Simulation summary

GeSiO4 (Cmmm), at 3 GPa by r2SCAN → longest distance from Si to its first shell of neighbours 1.791 Å, change in volume -1.046 %
In2Si2S3O3 (P1), +1% strain applied along the [001] axis by HSE06 → longest distance from Si to its first shell of neighbours 1.646 Å, mean transverse strain -0.247 %
Sn4SiGe5 (Imm2), (010) plane strained biaxially by -3% by r2SCAN → longest distance from Si to its first shell of neighbours 2.469 Å, strain normal to the (010) plane 2.216 %
Cu2CdSiS2Te2 (C2), -1% uniaxial strain along [001] by HSE06 → longest distance from Si to its first shell of neighbours 2.161 Å, mean transverse strain 0.381 %
SiC (Imm2), (010) plane strained biaxially by +0.75% by PBEsol → longest distance from Si to its first shell of neighbours 1.937 Å, strain normal to the (010) plane -0.274 %
open-framework Si (Si24), (010) plane strained biaxially by -1% by HSE06 → longest distance from Si to its first shell of neighbours 2.367 Å, strain normal to the (010) plane 0.406 %
GeSi2 (Imma), (001) plane strained biaxially by -2% by PBEsol → longest distance from Si to its first shell of neighbours 2.379 Å, strain normal to the (001) plane 1.545 %
Co4HfNbSi4 (Cmmm), +1.6% strain applied along the [100] axis by r2SCAN → longest distance from Si to its first shell of neighbours 2.324 Å, mean transverse strain -0.347 %